Simulation summary

When Zn2SnO4 (P4122) with Mo on 12.5% of the Zn sites (3.1×10²¹ cm⁻³) (periodic array of neutral dopants, site beside 6 O, at the undoped r2SCAN lattice, no spin-orbit coupling) is calculated with HSE06 on r2SCAN geometries (remark: not checked against measurements; unreliable, as the coarse k-mesh may polarize the carriers falsely), the CB edge exchange splitting (minority spin minus majority spin) is 0.024 eV.